{"formula": "TiVCo2", "sg": "No. 123", "xc": "DFT (r2SCAN)", "Ti local moment [μ_B]": -0.32, "V local moment [μ_B]": 0.87, "Co local moment [μ_B]": 1.42}
{"formula": "K2CrAs2", "sg": "No. 72", "xc": "r²SCAN+rVV10", "Cr local moment [μ_B]": 2.63, "As local moment [μ_B]": -0.23}
{"formula": "Mg30CoTiO32", "sg": "No. 123", "xc": "r²SCAN+U", "Co local moment [μ_B]": 1.84, "Ti local moment [μ_B]": 0.69}
{"formula": "CrCoNi14", "sg": "No. 38", "xc": "DFT (r2SCAN)", "Cr local moment [μ_B]": 2.54, "Co local moment [μ_B]": 1.88}
{"formula": "KNa2PuBr6", "sg": "No. 146", "xc": "r²SCAN+U", "Pu local moment [μ_B]": 4.82}
{"formula": "Rb3Na2ZnF9", "sg": "No. 164", "xc": "DFT (r2SCAN)", "Zn local moment [μ_B]": 0.33}
{"formula": "C16H30NiO6", "sg": "No. 2", "xc": "r²SCAN+rVV10", "Ni local moment [μ_B]": 1.65}
{"formula": "Cu3MnO6", "sg": "Cmmm", "xc": "r²SCAN+U", "Mn local moment [μ_B]": 3.42}
{"formula": "VCoRuSi", "sg": "F-43m", "xc": "DFT (r2SCAN)", "V local moment [μ_B]": 0.53, "Co local moment [μ_B]": 1.50, "Ru local moment [μ_B]": 0.06}
{"formula": "Sr2FeRhO6", "sg": "No. 225", "xc": "r²SCAN+U", "Fe local moment [μ_B]": 3.90, "Rh local moment [μ_B]": 1.04, "O local moment [μ_B]": 0.24}
{"formula": "NiFeTe", "sg": "No. 164", "xc": "r²SCAN+rVV10", "Ni local moment [μ_B]": 0.47, "Fe local moment [μ_B]": 2.92}
{"formula": "Ti6FeS2", "sg": "No. 189", "xc": "DFT (r2SCAN)", "Fe local moment [μ_B]": 1.01}
{"formula": "C8H10N4NiO6", "sg": "No. 14", "xc": "r²SCAN+rVV10", "Ni local moment [μ_B]": 1.67}
{"formula": "Li3Cu2Br6", "sg": "No. 166", "xc": "r²SCAN+rVV10", "Cu local moment [μ_B]": 0.31}
{"formula": "CsNa2Cu2Cl6", "sg": "No. 2", "xc": "r²SCAN+rVV10", "Cu local moment [μ_B]": 0.35}
{"formula": "MnRhPd14", "sg": "No. 38", "xc": "DFT (r2SCAN)", "Mn local moment [μ_B]": 4.18, "Rh local moment [μ_B]": 1.23}
{"formula": "VMoPd", "sg": "No. 129", "xc": "DFT (r2SCAN)", "V local moment [μ_B]": 0.28, "Mo local moment [μ_B]": -0.04}
{"formula": "SrPuCl4", "sg": "No. 15", "xc": "r²SCAN+U", "Pu local moment [μ_B]": 5.40}
{"formula": "La2HfCo9", "sg": "No. 166", "xc": "DFT (r2SCAN)", "La local moment [μ_B]": -0.27, "Hf local moment [μ_B]": -0.40}
{"formula": "VMn6Ge", "sg": "No. 123", "xc": "DFT (r2SCAN)", "V local moment [μ_B]": -2.13, "Ge local moment [μ_B]": -0.14}
{"formula": "NiPdPtGa", "sg": "No. 47", "xc": "DFT (r2SCAN)", "Ni local moment [μ_B]": 0.71, "Pd local moment [μ_B]": 0.14, "Pt local moment [μ_B]": 0.14}
{"formula": "NiCoPuO6", "sg": "No. 163", "xc": "r²SCAN+U", "Ni local moment [μ_B]": 1.68, "Co local moment [μ_B]": 0.05, "Pu local moment [μ_B]": 1.27, "O local moment [μ_B]": -0.05}
{"formula": "ScCrNi4", "sg": "No. 216", "xc": "DFT (r2SCAN)", "Cr local moment [μ_B]": 3.52, "Ni local moment [μ_B]": 0.51}
{"formula": "CaMn4In8", "sg": "No. 139", "xc": "DFT (r2SCAN)", "Ca local moment [μ_B]": -0.04, "Mn local moment [μ_B]": 3.89}
{"formula": "EuRhTeO6", "sg": "No. 163", "xc": "DFT (r2SCAN)", "Eu local moment [μ_B]": 6.15, "Rh local moment [μ_B]": -0.13, "O local moment [μ_B]": -0.03}
{"formula": "ordered Hf0.5Zr0.5Mn2", "sg": "No. 160", "xc": "DFT (r2SCAN)", "Hf local moment [μ_B]": -0.49, "Zr local moment [μ_B]": -0.58}
{"formula": "Eu3VO6", "sg": "No. 36", "xc": "DFT (r2SCAN)", "V local moment [μ_B]": 0.26}
{"formula": "NaAg2CeBr6", "sg": "No. 146", "xc": "r²SCAN+U", "Ce local moment [μ_B]": 1.01}
{"formula": "Y2Ti3Si4", "sg": "No. 14", "xc": "DFT (r2SCAN)", "Y local moment [μ_B]": 0.04}
{"formula": "Co4Ni8Rh", "sg": "No. 12", "xc": "DFT (r2SCAN)", "Rh local moment [μ_B]": 0.88}
{"formula": "C14H20CoSi2", "sg": "P21", "xc": "r²SCAN+rVV10", "Co local moment [μ_B]": 0.82}
{"formula": "C4H6CuN8", "sg": "No. 14", "xc": "r²SCAN+rVV10", "Cu local moment [μ_B]": 0.67}